Formula; Symmetry; System; Theory; Remark; Result
Cs4RbCuSb2; R-3m, rhombohedral; (11-20)-oriented surface, 12.7 Å thick layer; HSE06; -; calculated E_gap 0.72 eV
La5YAs6; C2/m, monoclinic; (010)-oriented surface, 6.4 Å thick layer; LDA; -; electron work function 3.43 eV
YPd4P2; C2/m, monoclinic; Ni on the Pd site (site 2 of 2), 1 out of 16; r²SCAN-L; -; mean density of states in a window of roughly ±0.4 eV centred on EF 0.405 states/eV per atom
InAl2AsSb2; Imm2, orthorhombic; (010)-oriented surface, 12.9 Å thick layer; r2SCAN; -; E_surf 0.62 J/m2
CaBiS2Br; C2/m; (110) surface, 7.7 Å film; HSE06; -; E_surf 0.34 J/m2
PtNi2Ge4; R-3m; (0001) surface, 16.9 Å film; PBEsol+DMFT; -; "largest paramagnetic-state d-shell local moment at long times 0.038 μ_B; highest instantaneous on-site magnetic moment of the d electrons 0.994 μ_B; mass enhancement factor 1.080"
MgAg2SnSe4; I-42m, tetragonal; In on the Sn site, 1 out of 4; r2SCAN; -; "lattice constant a 5.929 Å; cell parameter along the c axis 12.44 Å; mean distance between the dopant and its 4 nearest neighbours 2.595 Å; atomic volume change ΔΩ/Ω0 -0.320 %"
TiAl; Pmma, orthorhombic; Zr on the Ti site (next to 6 Al and 6 Ti), 1 out of 16; PBEsol; -; energy of substitution 0.22 eV
LaAuAl; Imm2, orthorhombic; (100)-oriented surface, 4.6 Å thick layer; r2SCAN; -; E_surf 1.20 J/m2
Ti3Co2Ga3; P-62m, hexagonal; (10-10)-oriented surface, 5.7 Å thick layer; r2SCAN; -; mean density of states in a window of roughly ±0.2 eV centred on EF 0.697 states/eV per atom
Nb2W5C2N5; P-6m2, hexagonal; -; SCAN; doubtful: it includes the strain energy of another functional's geometry; E_form -0.52 eV atom⁻¹
RuNi2Cu; R3m, rhombohedral; (11-20)-oriented surface, 6.4 Å thick layer; BLYP; doubtful: it includes the strain energy of another functional's geometry; E_surf 1.71 J/m2
YNi2B2C; I4/mmm, tetragonal; neutral vacancy on the Y sublattice, supercell size: 30 atoms; r2SCAN; -; "mean outward relaxation of the nearest neighbours around the defect 0.035 Å; largest displacement of a host atom 0.083 Å"
Ta2NbWC2; P3m1; neutral W interstitial, 24-atom cell; rMS-RPBEl; -; mean density of states in a window of roughly ±0.4 eV centred on EF 0.408 states/eV per atom
Hf9In2Al; P4/mmm, tetragonal; neutral Al-on-In antisite, 24-atom supercell, elemental reference states; optB88-vdW; doubtful: it includes the strain energy of another functional's geometry; E_form -0.43 eV
Au8Sb; -; thin (110)-oriented layer, thickness ≈ 13 Å, Cu substituted for the outermost Au; r2SCAN; -; mean density of states in a window of roughly ±0.2 eV centred on EF 0.338 states/eV per atom